{"formula": "orthorhombic Ni2Si", "sg": "Pnma", "case": "Bi diffusion via vacancies, Bi on an Ni site next to an Ni vacancy, the lowest-energy complex having Bi shifted to Si's site, axis order b < a < c", "xc": "PBEsol on r2SCAN geometries", "remark": "not checked against measurements; the host rearranges differently round the pair and the lone vacancy", "solute-vacancy binding energy (positive if they attract) [eV]": 1.41}
{"formula": "cubic CZr", "sg": "Fm-3m", "case": "Fe diffusion via vacancies, Zr-site substitutional–vacancy pair, vacancy also on the Zr site", "xc": "RPBE on r2SCAN geometries", "remark": "not checked against measurements", "solute-vacancy binding energy (positive if they attract) [eV]": 2.04}